Task: estimate the GLLB-SC result for zinc blende SiGe (space group F-43m, #216) (-1% biaxial strain in the (001) plane).
Answer: mean electron effective mass 0.27 m_e